Task: estimate the r²SCAN+rVV10 result for orthorhombic ZnInTe (Imm2).
Answer: V/N 27.9 Å^3/atom